First-principles data

| compound | case | functional | remark | result |
|---|---|---|---|---|
| a-Al2O3 with OH coverage of 7.2 nm⁻² | C atom (bonded to 3 H and C; one of 3 alike) of intact adsorbed AlEt3, adsorbed at an areal density of 0.90/nm² | r²SCAN ΔSCF on r²SCAN+rVV10 geometries | not checked against measurements; one small patch, and a learned potential made the glass; the surface is metastable, as it has a lower form | C 1s core-level shift with respect to C bound to 3 H and one C in gas-phase triethylaluminum -1.34 eV; initial-state part of the C 1s shift (relative to C bonded to 3 H and C in gaseous AlEt3) -0.35 eV; final-state (screening) part of the C 1s shift (relative to C bonded to 3 H and C in gaseous AlEt3) -0.99 eV |
| AlMeCl2 adsorbed on Si(100)-(2×1), with one OH and one H on each dimer, and every OH on the same side of the row | coverage 0.85 per nm², intact | rev-vdW-DF2//r²SCAN+rVV10 | not checked against measurements; counts from the monomer, though the vapour can be largely dimers | binding energy to the surface (negative if bound) -1.68 eV |
| the reaction TiI3* → TiI2* + I* on N/Ti-terminated TiN(100) | - | rev-vdW-DF2 | the saddle has no imaginary mode on a rigid slab | Ti-I bond length in the transition state (breaking bond) 4.42 Å; net Bader charge on the adsorbate in the activated complex -0.49 e; ΔZPE‡ (forward) -0.01 eV |
| HfO2 in non-crystalline form | one H2 molecule, most stable site in a single supercell, center 2.18 Å from the nearest unperturbed host atom, shortest guest–host distance d(H–O) = 1.97 Å | rev-vdW-DF2 on r²SCAN+rVV10 geometries | not checked against measurements; a learned potential made the glass; for the intact gas, which may also react with the glass | E_sol (vs. free gas, < 0 if bound) 0.21 eV |